Computed values

tetragonal CsMnBr4 (P4/mbm, no. 127); r²SCAN+U+rVV10; magnetic moment per atom 0.00 μB/atom
K2Mg2BiSb2 (P4/nmm); r²SCAN, from the optical spectrum; intraband plasma energy ħω_p 4.02 eV